{"formula": "Ir7NiSn3Ge", "sg": "Cm", "xc": "r2SCAN meta-GGA", "ΔHf [eV per atom]": -0.01}
{"formula": "NpY3H8", "sg": "Pm-3m, No. 221", "xc": "r2SCAN+SOC", "remark": "not the ground state; doubtful: it includes the strain energy of another functional's geometry", "alloy formation enthalpy from the Fm-3m parent compounds NpH2 and YH2 [meV per atom]": -2.086}
{"formula": "Y2O2Te", "sg": "I4/mmm, No. 139", "case": "V_Te⁰, 25 atoms per supercell", "xc": "r2SCAN meta-GGA", "average outward breathing displacement of the defect's nearest neighbours [Å]": -0.038, "maximum atomic displacement in the host lattice [Å]": 0.259}
{"formula": "ordered Mg0.25Cd0.5Zn0.25Te", "sg": "R3m, No. 160", "case": "Sb_Te (next to 1 Cd and 3 Zn), on 1 of 16 sublattice sites", "xc": "r2SCAN+rVV10", "remark": "doubtful", "net spin magnetic moment per cell [μ_B]": 0.438, "largest on-site spin moment [μ_B]": 0.077}
{"formula": "ZrSrO3(0 0 1) surface", "sg": "C2/c, No. 15", "case": "film thickness 11.1 Å", "xc": "HSE06 hybrid DFT", "calculated energy band gap [eV]": 4.75}
{"formula": "tetragonal perovskite SrCsCl3(1 0 0) surface", "case": "film thickness 15.5 Å", "xc": "BLYP", "ionization potential (IP) [eV]": 6.09}
{"formula": "HgZn3SeTe3", "sg": "Amm2", "case": "neutral Te vacancy (next to 1 Hg and 3 Zn), 32-atom cell, from the pure elements", "xc": "HSE06 hybrid DFT", "remark": "doubtful: it includes the strain energy of another functional's geometry", "defect formation enthalpy ΔHf [eV]": 1.82}
{"formula": "AlMn(1 0 1) surface", "sg": "P4/mmm, No. 123", "case": "film thickness 10.7 Å", "xc": "DFT (PBEsol)", "DOS within ~0.2 eV of EF [states/eV per atom]": 0.685, "degree of spin polarisation around EF [%]": -38.85, "largest on-site spin moment [μ_B]": 2.728}
{"formula": "Rh2WO6", "sg": "P42/mnm", "xc": "rev-vdW-DF2", "DOS within ~0.4 eV of EF [states/eV per atom]": 0.322}
{"formula": "Ta4SnC2As", "sg": "P-6m2", "case": "Hf substituting for Ta (site 1 of 2), 1 in 16", "xc": "DFT (PBEsol)", "substitution energy E_sub [eV]": -0.83}
{"formula": "SrMg2PtSi", "sg": "I4mm", "case": "Au substituting for Pt, 1 in 5", "xc": "r2SCAN meta-GGA", "lattice constant a [Å]": 4.458, "lattice constant c [Å]": 11.23, "d_avg (doped site to nearest atom) [Å]": 2.472, "lattice volume change on a per-atom basis [%]": 0.753}
{"formula": "ordered Sc0.2In0.6Al0.2N", "sg": "Imm2, No. 44", "xc": "DFT-LDA", "mh* (harmonic average over directions) [m₀]": 0.696}
{"formula": "Sc4Au3In", "sg": "R-3m", "case": "(11-20) surface, 7.2 Å film", "xc": "SOGGA", "DOS within ~0.2 eV of EF [states/eV per atom]": 0.903}
{"formula": "VZr3HfN5(1 1 0) surface", "sg": "I4mm, No. 107", "case": "film thickness 9.0 Å", "xc": "HSE06 hybrid DFT", "remark": "not the ground state; doubtful: it includes the strain energy of another functional's geometry", "surface energy [J/m2]": 1.51}
{"formula": "ZrInSn", "sg": "Cmcm", "case": "(001) surface, 8.3 Å film", "xc": "HSEsol", "work function Φ [eV]": 4.10}
{"formula": "Ni2InTiO6", "sg": "R3, No. 146", "xc": "PET-OMat-S (machine-learned potential)", "vt (polycrystal) [km s⁻¹]": 2.225, "ΘD (elastic) [K]": 339.5}